Calculated properties

Within rev-vdW-DF2, AlH2(N(CH3)2) on NiAl(100), Al termination is found to have an intra-adsorbate Al–H bond length of 1.86 Å.